Calculated properties

Q: What does r2SCAN+D4 give for BiF$_9$Xe in No. 1?
A: The computed E$_g$ is 2.80 eV.

Task: estimate the r2SCAN result for F$_3$Pu in No. 194.
Answer: ρ 9.57 g/cm3, formation energy with respect to competing phases 15 meV atom⁻¹ and cohesive energy E$_c$ 5.65 eV/atom
When it is measured, the density is 9.488 g/cm³.

Task: estimate the r2SCAN, Reuss's bound at 300 K result for Ca$_4$O$_9$U$_2$ in No. 9.
Answer: Reuss bulk modulus K$_R$ at 300 K (r2SCAN) 110 GPa

Task: estimate the r2SCAN result for CrLaOSe$_2$ in No. 62.
Answer: spin polarisation of the current along its most favourable direction 0.0 %, maximum altermagnetic spin splitting 0.00 eV, mean altermagnetic spin-splitting energy ⟨ΔE⟩ 0.000 eV and altermagnetic (AM) stabilisation energy ΔE = min(E$_{non}$-AM) − min(E$_{AM}$) -0.8 meV per magnetic atom